[PBEsol] tetragonal CdS (cadmium(II) sulfide) in P42/mnm, under uniaxial strain of -3.6% in the [110] direction: calculated electronic band gap = 1.10 eV [experimental value: unstrained CdS (phase not stated): band gap 2.42 eV (direct, bulk)]
[PBEsol] rhombohedral Mg4OTe3 in R3m: calculated electronic band gap = 0.63 eV
[HSE06] TiTaInC in P-6m2: calculated electronic band gap = 0.00 eV
[OFR2] tetragonal ordered Zr0.5Ti0.5Cu2In in P4/mmm: calculated electronic band gap = 0.00 eV
[TASK] monoclinic YScBi2O8 in P2: calculated electronic band gap = 2.00 eV
[HSE06] monoclinic Cs2CaCd2Se4 in C2/m, biaxial ε∥ = -1%, (010) plane: calculated electronic band gap = 2.47 eV
[B3PW91] orthorhombic B5N3PAs in Imm2: calculated electronic band gap = 1.81 eV
[HISS] AgHg2AlO4 in I-42m (remark: doubtful): calculated electronic band gap = 1.31 eV